Computed values

[transition-state theory on rev-vdW-DF2//r²SCAN+rVV10] (110) face of tungsten with a half monolayer of atomic oxygen adsorbed in threefold hollow positions (2×1 periodicity), reaction Hf(NMe2)4 → Hf(NMe2)3* + NMe2* (Hf(NMe2)4 = tetrakis(dimethylamido)hafnium), cell footprint 1.13 nm², gas pressure set to 10 Pa (remark: this method missed its lab check on sticking probabilities; no saddle was found; the adsorbed molecule has a nearly broken bond; the product can fall back, so it assumes a further step that takes 1 s): log10 of the site-normalised net rate (s⁻¹) at 150 °C, parallel reactions not considered = 4.1, log10 of the site-normalised net rate (s⁻¹) at 250 °C, parallel reactions not considered = 3.9, log10 of the site-normalised net rate (s⁻¹) at 350 °C, parallel reactions not considered = 0.4, log10 of the site-normalised net rate (s⁻¹) at 450 °C, parallel reactions not considered = -2.5
[transition-state theory on HSE06-D3(BJ)//r²SCAN+rVV10] amorphous MoO3 with 4.1 OH per nm² (a model of molybdenum's native oxide), reaction [C6H5N]H* + MoO2Cl2 → [C6H5N]MoO2Cl* + HCl at a full inhibitor layer of aniline (bound by aniline + OH* → C6H6N* + H2O; 2.7 per nm²), less one molecule per cell,, 1.46 nm² cell, gas at 10 Pa (remark: not checked against measurements; a structure isn't fully relaxed; from a constrained structure, not a true saddle; one patch of a glass that a learned potential made; with estimated vibrations): log10 of the site-normalised net rate (s⁻¹) at 250 °C, parallel reactions not considered = -4.9, log10 of the site-normalised net rate (s⁻¹) at 400 °C, parallel reactions not considered = -3.8, log10 of the site-normalised net rate (s⁻¹) at 550 °C, parallel reactions not considered = -3.1
[transition-state theory on HSE06-D3(BJ)//r²SCAN+rVV10] methylated amorphous SiO2 (a model of SiOCH), with 2.8 Si-CH3 and 1.4 OH per nm², reaction O-H* + AlH3(NMe3) → O-AlH2(NMe3)* + H2 (AlH3(NMe3) = trihydrido(trimethylamine)aluminium), 1.45 nm² cell, gas at 10 Pa (remark: r2SCAN+rVV10 missed its lab check on sticking probabilities; one patch of a glass that a learned potential made; the slab may have a lower form): log10 of the site-normalised net rate (s⁻¹) at 150 °C, parallel reactions not considered = 3.1, log10 of the site-normalised net rate (s⁻¹) at 250 °C, parallel reactions not considered = 2.3, log10 of the site-normalised net rate (s⁻¹) at 350 °C, parallel reactions not considered = 1.9, log10 of the site-normalised net rate (s⁻¹) at 450 °C, parallel reactions not considered = 1.6
[transition-state theory on r²SCAN+rVV10] pristine (100) surface of TiN, reaction pyrrole → C4H4N* + H* (by C-H scission, with the H going to the surface's N), cell footprint 1.16 nm², gas pressure set to 10 Pa (remark: this method missed its lab check on sticking probabilities; its electronic state is in doubt; the product can fall back, so it assumes a further step that takes 1 s; with estimated vibrations): log10 of the site-normalised net rate (s⁻¹) at 150 °C, parallel reactions not considered = -16.3, log10 of the site-normalised net rate (s⁻¹) at 250 °C, parallel reactions not considered = -15.6, log10 of the site-normalised net rate (s⁻¹) at 350 °C, parallel reactions not considered = -15.1, log10 of the site-normalised net rate (s⁻¹) at 450 °C, parallel reactions not considered = -14.7
[transition-state theory on rev-vdW-DF2//r²SCAN+rVV10] a-Si3N4 slab terminated by NH2 (4.3 nm⁻²) and NH (4.3 nm⁻²), reaction NH2* + ethanedithiol → C2H5S2* + NH3 (ethanedithiol = 1,2-ethanedithiol), cell footprint 1.16 nm², gas pressure set to 10 Pa (remark: this method missed its lab check on sticking probabilities; a higher saddle may lie on the way; its edge-sharing tetrahedra may be unusually reactive; one patch of a glass that a learned potential made; the saddle covers only part of the step; the slab has a lower form): log10 of the site-normalised net rate (s⁻¹) at 150 °C, parallel reactions not considered = -4.0, log10 of the site-normalised net rate (s⁻¹) at 250 °C, parallel reactions not considered = -3.5, log10 of the site-normalised net rate (s⁻¹) at 350 °C, parallel reactions not considered = -3.2, log10 of the site-normalised net rate (s⁻¹) at 450 °C, parallel reactions not considered = -2.9
[transition-state theory on rev-vdW-DF2//r²SCAN+rVV10] hydroxylated m-ZrO2(-111) with 4.5 bridging OH/nm², reaction O-H* + Hf(NO3)4 → O-Hf(NO3)3* + HNO3, cell footprint 1.33 nm², gas pressure set to 10 Pa (remark: this method missed its lab check on sticking probabilities; a higher saddle may lie on the way; a lower path may exist; includes a rearrangement of the surface; the adsorbed molecule has a nearly broken bond; the saddle may be that of another motion): log10 of the site-normalised net rate (s⁻¹) at 150 °C, parallel reactions not considered = -8.1, log10 of the site-normalised net rate (s⁻¹) at 250 °C, parallel reactions not considered = -3.0, log10 of the site-normalised net rate (s⁻¹) at 350 °C, parallel reactions not considered = 0.2, log10 of the site-normalised net rate (s⁻¹) at 450 °C, parallel reactions not considered = 2.1
[transition-state theory on r²SCAN+rVV10] bare Ru(0001) slab, reaction [C5H5N]* + Ru(PhEt)(Et-chd) → [C5H5N]Ru(PhEt)* + Et-chd (Ru(PhEt)(Et-chd) = (1-ethyl-1,4-cyclohexadiene)(ethylbenzene)ruthenium) at a full inhibitor layer of pyridine (bound by pyridine → pyridine*; 2.5 per nm²), cell footprint 1.57 nm², gas pressure set to 10 Pa (remark: not checked against measurements; a spectator ligand has slipped on or left its metal; from a constrained structure, not a true saddle; with estimated vibrations): log10 of the site-normalised net rate (s⁻¹) at 150 °C, parallel reactions not considered = -11.2, log10 of the site-normalised net rate (s⁻¹) at 250 °C, parallel reactions not considered = -9.1, log10 of the site-normalised net rate (s⁻¹) at 350 °C, parallel reactions not considered = -7.7
[transition-state theory on HSE06-D3(BJ)//r²SCAN+rVV10] Cu2O(100) with 5.6 bridging OH per 100 Å² (model for the native oxide on copper), reaction O-H* + MoCl5 → O-MoCl4* + HCl at a full inhibitor layer of (dimethylamino)trimethylsilane (bound by SiMe3(NMe2) + H* → SiC3H9* + C2H7N; 2.8 per nm²), cell footprint 1.43 nm², gas pressure set to 10 Pa (remark: not checked against measurements; an unconfirmed saddle; its electronic state is in doubt; the adsorbed precursor is ionized, so this holds only at about one per cell; with estimated vibrations): log10 of the site-normalised net rate (s⁻¹) at 250 °C, parallel reactions not considered = -13.5, log10 of the site-normalised net rate (s⁻¹) at 400 °C, parallel reactions not considered = -10.5, log10 of the site-normalised net rate (s⁻¹) at 550 °C, parallel reactions not considered = -8.5
[transition-state theory on rev-vdW-DF2//r²SCAN+rVV10] bare C54-phase TiSi2(001), reaction [C4H9S]* + MoCl5 → Cl* + [C4H9S]MoCl4 at a full inhibitor layer of butanethiol (bound by BuSH → C4H9S* + H*; 5.1 per nm²), less one molecule per cell,, cell footprint 1.57 nm², gas pressure set to 10 Pa (remark: not checked against measurements; no saddle was found; the products lie above the transition state; the slab has a lower form; with estimated vibrations): log10 of the site-normalised net rate (s⁻¹) at 250 °C, parallel reactions not considered = 1.6, log10 of the site-normalised net rate (s⁻¹) at 400 °C, parallel reactions not considered = 3.7, log10 of the site-normalised net rate (s⁻¹) at 550 °C, parallel reactions not considered = 3.9
[transition-state theory on HSE06-D3(BJ)//r²SCAN+rVV10] amorphous TiO2 with 4.1 OH per nm², reaction [C4H9S]* + MoO2Cl2 → Cl* + [C4H9S]MoO2Cl at a full inhibitor layer of butanethiol (bound by BuSH + OH* → C4H9S* + H2O; 2.7 per nm²), less one molecule per cell,, 1.46 nm² cell, gas at 10 Pa (remark: not checked against measurements; no saddle was found; one patch of a glass that a learned potential made; the adsorbed product is only the whole precursor, with a bridging ligand; the products lie above the transition state; with estimated vibrations): log10 of the site-normalised net rate (s⁻¹) at 250 °C, parallel reactions not considered = 4.1, log10 of the site-normalised net rate (s⁻¹) at 400 °C, parallel reactions not considered = 4.1, log10 of the site-normalised net rate (s⁻¹) at 550 °C, parallel reactions not considered = 4.1
[transition-state theory on optB88-vdW//r²SCAN+rVV10] bare Cu(111), reaction HfCp(NMe2)3 → C11H22HfN3* + H* (by C-H scission; HfCp(NMe2)3 = (cyclopentadienyl)tris(dimethylamido)hafnium) at a full inhibitor layer of benzotriazole (bound by benzotriazole → C6H4N3* + ½ H2; 4.7 per nm²), less one molecule per cell,, 1.48 nm² cell, gas at 10 Pa (remark: not checked against measurements; a product has no bond to the surface, and might desorb; the inhibitors move aside, over an unknown barrier; with estimated vibrations): log10 of the site-normalised net rate (s⁻¹) at 150 °C, parallel reactions not considered = -17.2, log10 of the site-normalised net rate (s⁻¹) at 250 °C, parallel reactions not considered = -14.4, log10 of the site-normalised net rate (s⁻¹) at 350 °C, parallel reactions not considered = -12.5
[transition-state theory on r²SCAN+rVV10] amorphous HfO2 with 6.7×10¹⁴ OH/cm², reaction O-H* + HfCpCl3 → O-HfCl3* + CpH (HfCpCl3 = trichloro(cyclopentadienyl)hafnium) at a full inhibitor layer of bis(dimethylamino)dimethylsilane (bound by SiMe2(NMe2)2 + H* → SiC4H12N* + C2H7N; 1.7 per nm²), less one molecule per cell,, cell footprint 1.19 nm², gas pressure set to 10 Pa (remark: not checked against measurements; a higher saddle may lie on the way; an unconfirmed saddle; includes a rearrangement of the surface; one patch of a glass that a learned potential made; other bonds change too; with estimated vibrations): log10 of the site-normalised net rate (s⁻¹) at 150 °C, parallel reactions not considered = 4.1, log10 of the site-normalised net rate (s⁻¹) at 250 °C, parallel reactions not considered = 4.0, log10 of the site-normalised net rate (s⁻¹) at 350 °C, parallel reactions not considered = 3.6